Computed values

r2SCAN+rVV10 run on GeAs (R3m, rhombohedral) finished: imaginary part of the dielectric constant due to interband transitions at 0.5 eV = 0.01, imaginary part of the dielectric constant due to interband transitions at 0.75 eV = 0.14, imaginary part of the dielectric constant due to interband transitions at 1 eV = 0.29, imaginary part of the dielectric constant due to interband transitions at 1.25 eV = 0.39, imaginary part of the dielectric constant due to interband transitions at 1.5 eV = 0.51, imaginary part of the dielectric constant due to interband transitions at 2 eV = 1.8
DFT-r2SCAN run on Pt4GaAl (Cmcm) finished: lightness in the CIE L*a*b* color space = 80, color coordinate a* = 0.00, colour coordinate b* = 0.00, CIE 1976 a,b chroma = 1